Compound; Symmetry; System; Functional; Remark; Result
Zn6VTi; P-6m2, hexagonal; neutral Zn vacancy (Vac_{Zn}) (site 2 of 2), 24-site supercell, all Δμ = 0 relative to the elemental phases; r²SCAN; -; formation energy E_f 0.96 eV
Nb8Ge; Fmmm, orthorhombic; -; PET-OMat-S (machine-learned potential); -; lowest Γ-point phonon frequency excluding acoustic modes (imaginary reported as negative) 78.78 cm-1
SbAsTe3; Pnma, orthorhombic; ultrathin sheet, 3-layer-thick film; TASK; -; calculated Eg 0.87 eV
ordered Hg0.4Zn0.6Te; Cm, monoclinic; neutral Te self-interstitial (Te_{i}), 30-site supercell, all Δμ = 0 relative to the elemental phases; r2SCAN+SOC; doubtful: it includes the strain energy of another functional's geometry; formation energy E_f 1.97 eV
Lu4C3; I-43d, cubic; -; r²SCAN; -; "mh* (harmonic average over directions) 0.185 mₑ; shear modulus (VRH average) 43.23 GPa; isotropic Young's modulus in the Voigt–Reuss–Hill (VRH) scheme 113.4 GPa; elastic stiffness coefficient c11 160.1 GPa; elastic stiffness coefficient c12 70.06 GPa; elastic stiffness coefficient c44 42.07 GPa"
Zn3CoTi4; P4/mmm, tetragonal; -; r2SCAN+rVV10; doubtful: a missing or small moment may come from starting with too little spin, or none; DOS within ~0.4 eV of EF 0.824 states/eV per atom
Li4Ga4S4TeSe3; P1; -; HSE; -; average volume per atom 22.4 A^3/atom
LiSb3O4Cl2; Amm2, orthorhombic; (110) slab, t_film = 5.6 Å; r2SCAN+rVV10; doubtful: the cell's symmetry or starting geometry may have kept it from a lower structure; γ_surf 0.59 J/m2